## SnSr3N in Pm-3m, No. 221
r²SCAN+rVV10 results
saturation magnetization: 0.033 T
P(EF): -36 %

## Sn2Au3Ag3 in C2/m, No. 12
r2SCAN meta-GGA results
tin electric field gradient (Vzz): -11.6 ×10²¹ V/m²
Sn-site field-gradient asymmetry parameter: 0.04